Simulation summary

compound; case; method; remark; core-level Ga 2p3/2 binding-energy shift (relative to the substrate's own line) [eV]
a-InGaZnO₄ (6.9 OH/nm²); "surface Ga atom (bonded to 5 O, and to Cl of the adsorbate; 1.8 Å below the adsorbate-free surface's top heavy atom) beside intact adsorbed MoO2Cl2, coverage 0.86 per nm²"; HSE06 ΔSCF on r2SCAN+rVV10 geometries; "its lab check passed, but had no case like this; one small patch, and a learned potential made the glass; the surface is metastable, as it has a lower form; partly dissociated, with a bond stretched by over 18%; at best metastable, as a reacted form is lower; a bond of the surface opens"; 0.83